## gas-phase dissociative ionization e⁻ + 4-MeC6H4NH2 → C7H7 (SMILES Cc1cc[c]cc1) + NH2⁺ + 2 e⁻, parent molecule: 4-methylaniline
CCSD(T)//ωB97X-D3(BJ) results
thermochemical threshold energy at 0 K: 15.53 eV

## AlH$_{2}$(N(CH$_{3}$)$_{2}$)* on mixed Al/Sc-terminated Al$_{3}$Sc(111)
optB88-vdW//rev-vdW-DF2 results
remark: the same calculation in rev-vdW-DF2 missed its lab check on binding energies
harmonic free energy of adsorption at 10 Pa (200 °C): -0.68 eV
harmonic free energy of adsorption at 10 Pa (300 °C): -0.40 eV
harmonic free energy of adsorption at 10 Pa (400 °C): -0.13 eV

## a-InGaZnO$_{4}$ model prepared by cooling at 3 K/ps, O atom (bonded to 2 In and 1 Zn; 3.13 Å from the defect) at an O vacancy holding one H (charge -1; as H on metal; the missing O was bonded to 3 Ga; nearest metals Ga at 1.9 Å, Ga at 2.4 Å, Ga at 2.5 Å, Ga at 2.7 Å and Zn at 3.4 Å)
r2SCAN results
remark: such values missed their lab check; a learned potential made the glass; it may ionize in a larger cell; metals trap two of the electrons, and in HSE06 such forms are almost never as stable as charge +1
quadrupole coupling C_Q of ¹⁷O: 6.59 MHz
field-gradient asymmetry η: 0.27

## bare (111)-oriented iridium surface, O atom (bonded to H and C, and to Ir of the surface; donating an H bond to O) of intact adsorbed acetylacetone (enol), 0.98 nm⁻² coverage
PBEsol ΔSCF on r2SCAN+rVV10 geometries results
remark: its lab check passed, but had no case like this
core-level O 1s binding energy (from the Fermi level, calibrated to one measured line): 532.14 eV

## wurtzite GaN, (0001) film at -3% biaxial strain
r2SCAN+rVV10 results
volume per cation site: 21.59 Å³
c/a ratio: 1.704
mean internal parameter u: 0.3686
mean in-plane stress (positive if tensile): -15.2 GPa

## amorphous InZnO_x (In/Zn = 2/1), H atom (neighbours In at 1.91 Å (which has 5 O), In at 2.09 Å (5 O); nearest O at 2.55 and 2.90 Å) at interstitial H (charge -1; as H on metal; nearest metals In at 1.9 Å, In at 2.1 Å, In at 3.6 Å, In at 3.7 Å and In at 3.8 Å)
LAK on r2SCAN geometries results
remark: such values missed their lab check, which had only other elements; a learned potential made the glass; usually not the lowest form at this charge
quadrupole coupling C_Q of ²H: 0.035 MHz
field-gradient asymmetry η: 0.62

## reaction In(CF$_{3}$)$_{3}$(g) + e⁻ → In(CF$_{3}$)$_{2}$⁻(g) + CF$_{3}$(g)
ωB97M-V//ωB97X-D3(BJ) results
remark: not checked against measurements
thermochemical threshold energy at 0 K: -0.42 eV

## the reaction CH3CH(CH)NC(CH3)NCH(CH)CH3* → CH3CH(C)NC(CH3)NCH(CH)CH3* + H* on Co(0001)
RPBE//rev-vdW-DF2 results
activation barrier from the adsorbed reactant: 0.51 eV

## monoclinic HfO$_{2}$, space group P21/c, doped with barium (3.12% of cation sites) and containing 1.56% compensating oxygen vacancies, on a (111) polar-phase template at 0% epitaxial strain, in its own energetically favored orientation, one Hf$_{31}$BaO$_{63}$ quasirandom configuration
r2SCAN+rVV10 results
remark: the monoclinic phase is strongly distorted
effective coordination number of Ba: 5.9
mean bond length of Ba: 2.544 Å
effective coordination number of Hf: 6.1
mean bond length of Hf: 2.110 Å
effective coordination number of O: 3.1
mean bond length of O: 2.115 Å

## wurtzite AlN with Ca on 4.17% of the cation sites and Ti on 4.17% of the cation sites, stress-free, one quasi-random Al44Ca2Ti2N48 cell
r2SCAN+rVV10 results
mean Born effective charge of Al (perpendicular to c): 2.56 e
mean Born effective charge of Al (along c): 2.72 e
mean Born effective charge of Ca (perpendicular to c): 2.17 e
mean Born effective charge of Ca (along c): 2.22 e
mean Born effective charge of Ti (perpendicular to c): 3.22 e
mean Born effective charge of Ti (along c): 3.74 e

## methylated amorphous SiO2 (a model of SiOCH), with 2.8 Si-CH3 and 1.4 OH per nm², full inhibitor layer of dichlorodimethylsilane (bound by SiMe2Cl2 + H* → SiC2H6Cl* + HCl), 1.45 nm² cell, 0.7 molecules per nm²
r2SCAN+rVV10 results
remark: another form might fill its gaps; one patch of a glass that a learned potential made; the slab may have a lower form; this layer may not form
mean length of the Si-O bonds to the surface: 1.63 Å
mean Bader charge of a molecule's largest adsorbed fragment: 0.86 e
change in the cell's dipole moment from the uninhibited surface (positive if its positive end points outward): 0.03 e Å

## gas-phase reaction Rh(EtCp)(CO)2 + H2 → RhH(CO)2 + EtCpH
ωB97M(2)//PBE0-D3(BJ) results
remark: not checked against measurements; the saddle lies below the separated products; oxidative addition wasn't searched
activation enthalpy at 298 K (one step, from separated reactants): 168.4 kJ/mol

## reaction Ni(CH2CHCH2)Cp(g) + 2 SiH4(g) → NiSi2(s) + 4 C2H2(g) + 5 H2(g)
ωB97M(2) with measured sublimation enthalpies and rev-vdW-DF2's formation energy of the solid results
remark: the same calculation in ωB97M-V missed its lab check
reaction enthalpy at 298 K: 7.15 eV

## Ru (0001), bare, full inhibitor layer of FC6H4NH2 (bound by FC6H4NH2 → C6H5NF* + ½ H2), A = 1.57 nm², θ = 2.5 molecules nm⁻²
r2SCAN+rVV10 results
mean length of the N-Ru bonds to the surface: 2.14 Å
mean length of the C-Ru bonds to the surface: 2.29 Å
mean Bader charge of a molecule's largest adsorbed fragment: -0.72 e
change in the cell's dipole moment from the uninhibited surface (positive if its positive end points outward): 0.78 e Å

## amorphous Al$_{2}$O$_{3}$ film surface with an areal OH density of 7.2/nm², reaction Mo(CO)6 → Mo(CO)5* + CO at a full inhibitor layer of butylamine (bound by BuNH2 + OH* → C4H10N* + H2O; 3.6 per nm²), A = 1.11 nm² per cell
optB88-vdW//r2SCAN+rVV10 results
remark: not checked against measurements; an unconfirmed saddle; one patch of a glass that a learned potential made; the slab has a lower form
transition-state energy (relative to the separated reactants): 0.61 eV
activation barrier (from the adsorbed state): 1.27 eV

## elemental silicon, O$_{\mathrm{i}}$–In$_{\mathrm{Si}}$ pair, charge 0, spin 1/2, about Cs symmetry, nucleus: Si with 4 Si at 2.35 to 2.36 Å, 7.47 Å from the atom with the most spin
HSE06 results
remark: the isotropic part lacks core polarization
principal ²⁹Si hyperfine value (smallest in size): -20.0 MHz
principal ²⁹Si hyperfine value (middle in size): -21.0 MHz
principal ²⁹Si hyperfine value (largest in size): -31.4 MHz

## bare m-ZrO$_{2}$($\bar{1}$11) surface, ordered monolayer of the amine C4H11N (R-NH2 → RNH2*, R = butyl), 4.51 molecules per square nanometre, with 2 in the computational cell
optB88-vdW on rev-vdW-DF2 geometries results
remark: this kind of calculation missed its lab check; such changes were mostly too negative
change in work function on coating (the step in the vacuum level, with no band bending): -2.52 eV

## wurtzite AlN with Y on 16.7% of the cation sites, stress-free, one quasi-random Al40Y8N48 cell
HSE06 results
remark: the same calculation in r2SCAN+rVV10 missed its lab check
electromechanical coupling kt²: 10.4 %

## IrAl(110) slab with one P atom substituted at the Ir site 0.3 Å below its Al/Ir-terminated surface, off-site relaxation of P
rev-vdW-DF2 results
remark: this method missed its lab check on pure metals
substitution energy (P taken from gaseous PH3 minus 3/2 H2, Ir returned to solid Ir): 0.66 eV
segregation energy (from the like site 4.4 Å deep, negative if this site is favored): -2.22 eV

## reaction SiCl* + H* → HCl* + Si* on Mo(111)
r2SCAN+rVV10//rev-vdW-DF2 results
remark: the same calculation in rev-vdW-DF2 missed its lab check; probably too high; only an estimate, as no saddle converged; a reactant or product has no intact minimum
activation barrier from the separately adsorbed reactants: 1.44 eV

## monoclinic hafnium dioxide (space group P2$_{1}$/c), Br$_{\mathrm{O}}$, O site with 3 Hf ligands, mean bond length 2.08 Å, net spin moment 0 μB when the charge is +1 and 1 μB when it is 0
r2SCAN results
remark: the host also self-traps holes; such values missed their lab check
emission width at 0 K (hole capture at charge 0): 0.50 eV

## scandium silicide (Sc$_{5}$Si$_{3}$) (space group P6$_{3}$/mcm), r2SCAN-relaxed structure
r2SCAN + Boltzmann transport with a constant mean free path results
remark: not checked against measurements
transverse orbital magnetoresistance Δρ/ρ (averaged over three axes, with field times mean free path at 100 T nm): 2.4 %
transverse orbital magnetoresistance Δρ/ρ (averaged over three axes, with field times mean free path at 1000 T nm): 49 %
longitudinal orbital magnetoresistance Δρ/ρ (averaged over three axes, with field times mean free path at 100 T nm): 0.81 %
longitudinal orbital magnetoresistance Δρ/ρ (averaged over three axes, with field times mean free path at 1000 T nm): 14 %

## tantalum mononitride (space group P$\bar{6}$2m), hydrogen trapped by the tantalum vacancy, most stable of the nonequivalent Ta vacancy sites
PBEsol on rescaled r2SCAN geometries results
remark: not checked against measurements
log10 of the vacancies per host atom needed to trap half of the H (100 °C): -17.7
log10 of the vacancies per host atom needed to trap half of the H (400 °C): -10.2
log10 of the vacancies per host atom needed to trap half of the H (800 °C): -6.7

## elementary step cyclo-CH(SiH$_{2}$)CHCHCHCH* → (Cp)* + SiH$_{2}$* on the Si termination of PtSi(011) (cell axes b < a < c)
harmonic transition-state theory on optB88-vdW//rev-vdW-DF2 results
remark: the same calculation in rev-vdW-DF2 missed its lab check on barriers; a much lower path may exist
log10 of the forward rate constant in s⁻¹ (200 °C): 1.7
log10 of the forward rate constant in s⁻¹ (300 °C): 3.9
log10 of the forward rate constant in s⁻¹ (400 °C): 5.4
log10 of the backward rate constant in s⁻¹ (300 °C, per site at unit coverages): 8.5

## loss of F⁻ from CoOF$_{2}$ on gas-phase electron attachment to leave neutral CoOF
B2GP-PLYP-D3(BJ)//ωB97X-D3(BJ) results
remark: not checked against measurements
thermochemical threshold energy at 0 K: -0.20 eV

## gaseous FeF2(CO)3⁺, sextet, cation of: tricarbonyldifluoroiron
ωB97X-D3(BJ) results
remark: a ground state's spin is unsure
zero-point energy: 0.708 eV

## wurtzite AlN with Mg on 16.7% of the cation sites and Sn on 16.7% of the cation sites, stress-free, one quasi-random Al32Mg8Sn8N48 cell, single domain
r2SCAN+rVV10 results
remark: this method missed its lab check
piezoelectric constant d33: 6.9 pm/V
piezoelectric constant d31: -2.9 pm/V
piezoelectric constant d15: -3.9 pm/V
piezoelectric constant d33,f of a clamped film (along c): 5.02 pm/V

## additional lithium atom in the amorphous MgAl$_{2}$O$_{4}$ matrix, E$_{F}$ halfway between the valence and conduction band edges
DD-PBE0 on r2SCAN geometries results
remark: not checked against measurements; a learned potential made the glass
most stable charge state: 1 e

## gaseous Zn(acac)2, name: bis(acetylacetonato)zinc
r2SCAN-D4//ωB97X-D3(BJ) results
remark: not checked against measurements
vertical ionization energy: 7.78 eV
adiabatic ionization energy: 7.79 eV
adiabatic electron affinity: 0.28 eV
anion vertical detachment energy: 0.57 eV

## SiBr$_{3}$I on the Si-terminated C49-TiSi$_{2}$(021) surface (a < c < b)
detailed balance with unit sticking on rev-vdW-DF2 results
remark: this method missed its lab check on binding energies
log10 of the desorption rate constant in s⁻¹ (200 °C): 10.8
log10 of the desorption rate constant in s⁻¹ (300 °C): 11.8
log10 of the desorption rate constant in s⁻¹ (400 °C): 12.4

## H-terminated Ge(100)-(2×1) (one H per dimer atom), band of the umbrella of CH3 bonded to C (mixed with the wag of CH2 bonded to C and N; 3 modes per cell) at the reacting site after the step Ge-H* + Hf(NEtMe)4 → Ge-Hf(NEtMe)3* + HNEtMe, in-plane cell area of 1.3 nm²
PBEsol results
remark: not checked against measurements; the product may have lower forms; rough, from few k-points
infrared intensity (per cell, summed over both in-plane directions): 9.4 km/mol

## a-InGaZnO (In:Ga:Zn = 3:2:1), O atom (bonded to 2 In and 1 Ga; 3.01 Å from the defect) at interstitial H (charge +1; as a hydroxyl; nearest metals Ga at 2.4 Å, Ga at 2.7 Å, In at 2.8 Å, Ga at 3.1 Å and Ga at 3.4 Å)
r2SCAN results
remark: such values missed their lab check; a learned potential made the glass
quadrupole coupling C_Q of ¹⁷O: 5.22 MHz
field-gradient asymmetry η: 0.76